First-principles data

With DFT-r2SCAN, we obtain for the (100) surface plane of Ni4ZnAl intermetallic (space group C2/m, #12) (11.5 Å film) a surface energy of 2.38 J/m^2.
Calculations on the (100) surface plane of MnGaAl2 intermetallic (space group I4/mmm, #139) (5.6 Å film) with PET-OMat-S (machine-learned potential) yield a surface energy of 1.31 J/m^2.
Calculations on the (010) surface plane of Hf3BSe3 (space group P21/m, #11) (3.6 Å film) with DFT-r2SCAN yield an ionization potential of 4.18 eV.
Calculations on the (010) surface plane of Ag2Cu7Al3 intermetallic (space group Imm2, #44) (11.1 Å film) with DFT-HSE06 (remark: doubtful: it includes the strain energy of another functional's geometry) yield a surface energy of 1.58 J/m^2.
Calculations on a substitutional Cr impurity at the Pd site in lead palladium oxide (PbPdO2) (space group Imma, #74) (1 in 8) with HSEsol yield a total magnetic moment per cell of 4 μB and a largest single-site spin moment (m_max) of 3.110 μB.
Calculations on the (100) surface of Mo5Ag (space group P2/m) (8.0 Å film) with DFT-HSE06 yield a computed VBM–CBM gap of 0.00 eV.
Calculations on a substitutional Sc impurity at the Ta site in C14 Co2Ta (space group P63/mmc, #194) (1 in 12) with PBEsol+DMFT yield a largest paramagnetic-state d-shell local moment at long times of 0.372 μB and a largest instantaneous d-electron local moment of 1.516 μB.
Calculations on LaNiCuGa (space group R3m) with PET-OMat-S (machine-learned potential) yield a bulk elastic modulus of 76 GPa.
With DFT-HSE06, we obtain for a neutral vacant O site (site 2 of 5) in zinc oxide (ZnO) (space group P3m1, #156) (30-atom cell) a computed largest gap near EF of 2.172 eV and a computed energy gap between occupied and unoccupied states of 2.172 eV. As measured, undoped ZnO (hexagonal, P63mc) has a band gap of 3.3 eV.
With PET-OMat-S (machine-learned potential), we obtain for a substitutional S impurity at the Te site in indium bismuth telluride (In4BiTe2) (space group I41/amd, #141) (1 in 8) a substitutional energy of -0.10 eV.
Calculations on Ti4IrRh intermetallic (space group P4/mmm, #123) with HSEsol+SOC yield a computed VBM–CBM gap of 0.00 eV.
With DFT-HSE06, we obtain for neutral Tl on the Cl site (site 2 of 2) in silver copper thallium chloride (AgCuTl2Cl6) (space group I4/mmm, #139) (30-atom cell, from the pure elements) (remark: doubtful: it includes the strain energy of another functional's geometry) a ΔEf of -0.45 eV.
With DFT-r2SCAN, we obtain for a (110)-oriented film of cadmium zinc selenide (Cd2ZnSe3) (about 8 Å thick ({21-30} on the underlying hexagonal axes), with Te for the outermost Se) an ionization potential of 5.92 eV.
With optB88-vdW, we obtain for Nb12Pd3In intermetallic (space group Pmmm, #47) an electronic density of states near the Fermi level (within about 0.4 eV) of 1.100 states/eV per atom.
Calculations on CaPt2GaSi (space group P4/nmm) with HSE12s yield a computed VBM–CBM gap of 0.00 eV.
With DFT-PBEsol, we obtain for the (110) surface plane of AgCuAl3 intermetallic (space group I4mm, #107) (11.9 Å film) a surface energy of 1.26 J/m^2.
With DFT-r2SCAN, we obtain for the (11-20) surface plane of Y3AuZn2 intermetallic (space group P-3m1, #164) (10.0 Å film) a computed VBM–CBM gap of 0.00 eV.
Calculations on a sheet of Pt2S3Se (space group C2/m) (2 layers) with HSE06+D3 (remark: doubtful: two programs disagree under rev-vdW-DF2) yield a computed minimum direct energy gap of 2.266 eV.
With optB88-vdW, we obtain for Hf3S2SeTe3 (space group P31m, #157) an electronic density of states near the Fermi level (within about 0.2 eV) of 0.137 states/eV per atom, a Hill shear modulus of 20.86 GPa, a VRH Young's modulus of 51.74 GPa, an elastic tensor component C11 of 102.8 GPa, an elastic tensor component C12 of 21.96 GPa and an elastic tensor component C13 of 12.33 GPa.
With DFT-HSE06, we obtain for cesium indium bismuth iodide (Cs2InBiI6) (space group R-3, #148) a lattice parameter along the a axis of 9.042 angstrom, a lattice parameter c of 21.30 angstrom, a ρ of 4.463 g cm⁻³, a ⟨dNN⟩ of 3.284 angstrom and a shortest interatomic distance of 3.082 angstrom.
Calculations on Mg3Y3Pd2Au intermetallic (space group P-62m, #189) with DFT-r2SCAN yield a V/N of 22.0 Å³ per atom.
With DFT (LDA), we obtain for TaAsSe (space group Immm) an electronic density of states near the Fermi level (within about 0.4 eV) of 0.532 states/eV per atom.
With CHGNet 0.3.0+D3(BJ) (machine-learned potential), we obtain for FeRbO6I (space group P312, #149) a bulk elastic modulus of 45 GPa.
Calculations on a substitutional O impurity at the N site in MgLiBN2 (space group I-4m2, #119) (1 in 18) with DFT-r2SCAN yield a lattice parameter along the a axis of 3.803 angstrom, a lattice parameter c of 8.781 angstrom, a mean distance between the dopant and the closest atom of 1.315 angstrom and a per-atom volume change ΔV/V0 of 0.862 %.